Simulation summary

| formula | space group | functional | result |
|---|---|---|---|
| quadruple perovskite Fe4Cu3HoO12 | - | r2SCAN+U | EFG asymmetry (Fe) 0.00; electric field gradient Vzz at O 8.29 ×10²¹ V/m²; EFG asymmetry (O) 0.94; abs(CQ) for O 5.13 MHz; highest O NQR frequency 1.37 MHz |
| ZnSiP | Cm, #8 | r2SCAN+rVV10 | imaginary part of the interband dielectric function at 0.5 eV 0.30; imaginary part of the interband dielectric function at 0.75 eV 0.84; imaginary part of the interband dielectric function at 1 eV 0.86; imaginary part of the interband dielectric function at 1.25 eV 0.75; imaginary part of the interband dielectric function at 1.5 eV 0.90; imaginary part of the interband dielectric function at 2 eV 2.3 |